Calculated properties

SnSSe (Cm), arsenic substitutional on selenium (site 3 of 3), with 12.5% arsenic by GGA-PBE (remark: doubtful) => cell spin magnetic moment 0.335 Bohr magnetons, maximum site-projected spin moment 0.075 Bohr magnetons
beta-GaS (P6<sub>3</sub>/mmc), zinc substitutional on gallium, doped at 1 in 16, biaxially strained by +0.8% in the (0001) plane by LDA (remark: doubtful) => cell spin magnetic moment 0.198 Bohr magnetons, maximum site-projected spin moment 0.027 Bohr magnetons
NaLi3S2 (Fd-3m), neutral O interstitial, 24-atom cell by GGA-PBEsol => cell spin magnetic moment 2 Bohr magnetons, maximum site-projected spin moment 0.259 Bohr magnetons
Pt4S4TeSe3, Ga substituting for Pt (next to 3 S and 3 Se) in a sheet, 8.33% Ga by GGA-PBEsol (remark: doubtful) => cell spin magnetic moment 0.498 Bohr magnetons, maximum site-projected spin moment 0.044 Bohr magnetons
NbPO5 (P4/nmm), neutral Nb vacancy, 28-atom cell by GGA-PBE => cell spin magnetic moment 5.001 Bohr magnetons
In<sub>2</sub>SeS, antimony substitutional on selenium in a sheet, with 11.1% antimony by GGA-PBE => cell spin magnetic moment 0.998 Bohr magnetons, maximum site-projected spin moment 0.483 Bohr magnetons
Li<sub>5</sub>GaN<sub>2</sub>Te (P4/mmm), antimony substitutional on tellurium, substitution level 1/4 by GGA-PBE (remark: doubtful) => cell spin magnetic moment 0.166 Bohr magnetons, maximum site-projected spin moment 0.030 Bohr magnetons
Cr<sub>2</sub>O<sub>3</sub> (R-3c), neutral hydrogen interstitial, calculated in a cell of 40 atoms by LDA => cell spin magnetic moment 1 Bohr magnetons, maximum site-projected spin moment 3.142 Bohr magnetons
ZnCdAl<sub>4</sub>O<sub>8</sub> (F-43m), neutral cadmium-on-aluminum antisite defect, calculated in a cell of 28 atoms by revPBE (remark: doubtful) => cell spin magnetic moment 0.497 Bohr magnetons, maximum site-projected spin moment 0.075 Bohr magnetons
Si<sub>3</sub>Ge<sub>3</sub>N<sub>8</sub> (Pm), neutral nitrogen-site vacancy (site 2 of 8), calculated in a cell of 28 atoms by PBEsol+D3(BJ) => cell spin magnetic moment 1 Bohr magnetons, maximum site-projected spin moment 0.415 Bohr magnetons
theta-Al<sub>2</sub>O<sub>3</sub>, fluorine substitutional on oxygen (site 2 of 3), with 8.33% fluorine by GGA-PBEsol => cell spin magnetic moment 0.975 Bohr magnetons, maximum site-projected spin moment 0.107 Bohr magnetons
LiCo3O6 (C2/m), neutral Co vacancy (site 1 of 2), 30-atom cell by WC => cell spin magnetic moment 9 Bohr magnetons, maximum site-projected spin moment 0.842 Bohr magnetons
YSc<sub>2</sub>Al<sub>3</sub>N<sub>6</sub> (C2), neutral native nitrogen interstitial, calculated in a cell of 36 atoms by GGA-PBEsol (remark: doubtful: the moment doesn't fit the electron count, so bands are partly filled on this k-mesh) => cell spin magnetic moment 0.845 Bohr magnetons, maximum site-projected spin moment 0.109 Bohr magnetons
Ge<sub>5</sub>SiN<sub>8</sub> (I-4), gallium substitutional on germanium (site 2 of 2), substitution level 1/10 by GGA-PBEsol => cell spin magnetic moment 0.999 Bohr magnetons, maximum site-projected spin moment 0.085 Bohr magnetons
2H-WSe<sub>2</sub>, bromine substitutional on selenium, +1% equibiaxial strain parallel to (0001), Br doping level 6.25% by GGA-PBE (remark: doubtful) => cell spin magnetic moment 0.112 Bohr magnetons, maximum site-projected spin moment 0.036 Bohr magnetons
SnGe3Si2N8 (Pm), neutral N-on-Ge antisite (site 2 of 3), 28-atom cell by GGA-PBE (remark: doubtful) => cell spin magnetic moment 0.333 Bohr magnetons, maximum site-projected spin moment 0.086 Bohr magnetons
WMoO<sub>6</sub> (P4/n), nitrogen substitutional on oxygen (next to 1 Mo), with 8.33% nitrogen by r²SCAN => cell spin magnetic moment 1 Bohr magnetons, maximum site-projected spin moment 0.230 Bohr magnetons
W<sub>2</sub>S<sub>3</sub>Se (P3m1), chlorine substitutional on sulfur (site 5 of 6), with 5.56% chlorine by PBE+D3(BJ) (remark: doubtful) => cell spin magnetic moment 0.247 Bohr magnetons, maximum site-projected spin moment 0.046 Bohr magnetons
ScAl<sub>3</sub>O<sub>6</sub> (R3), calcium substitutional on scandium, substitution level 1/4 by r²SCAN => cell spin magnetic moment 0.999 Bohr magnetons, maximum site-projected spin moment 0.131 Bohr magnetons
Ge<sub>2</sub>SiN<sub>4</sub> (Pm), indium substitutional on germanium (site 3 of 4), substitution level 1/12 by r²SCAN (remark: doubtful: the moment doesn't fit the electron count, so bands are partly filled on this k-mesh) => cell spin magnetic moment 0.858 Bohr magnetons, maximum site-projected spin moment 0.199 Bohr magnetons
GaInAsSb (P3m1), neutral Ga vacancy (next to 4 As), 36-atom cell by GGA-PBE (remark: doubtful: the moment doesn't fit the electron count, so bands are partly filled on this k-mesh) => cell spin magnetic moment 0.778 Bohr magnetons, maximum site-projected spin moment 0.092 Bohr magnetons
novgorodovaite (CaCH<sub>2</sub>O<sub>3</sub>Cl), neutral lithium interstitial, calculated in a cell of 32 atoms by GGA-PBEsol => cell spin magnetic moment 1 Bohr magnetons, maximum site-projected spin moment 0.152 Bohr magnetons
HfSTe, vanadium substitutional on hafnium in a sheet, +2% in-plane biaxial strain, 14.3% V doping by GGA-PBE (remark: doubtful: the moment doesn't fit the electron count, so bands are partly filled on this k-mesh) => cell spin magnetic moment 2 Bohr magnetons, maximum site-projected spin moment 1.835 Bohr magnetons
WTe<sub>2</sub>, antimony substitutional on tungsten in a sheet, substitution level 1/12 by GGA-PBE (remark: doubtful) => cell spin magnetic moment 1 Bohr magnetons